First-principles data

Crystal  Space group  Functional  Theoretical band gap [eV]
ScAgZn  P63/mmc  DFT-r2SCAN  0.00